Task: estimate the DFT (PBEsol) result for the hexagonal MoN2Zr (11-20) surface in P-6m2 (4.5 Å film).
Answer: ⟨dNN⟩ 2.039 angstrom, vertical distance between the film's topmost and bottommost nuclei 3.028 angstrom and shortest nearest-neighbor distance 2.009 angstrom